CsLuAu2Sb2 [P63/mmc], face: (0 0 1), rich: Sb / r²SCAN / E_surf of the most favourable (001) termination at the Sb-rich extreme: 0.29 J/m2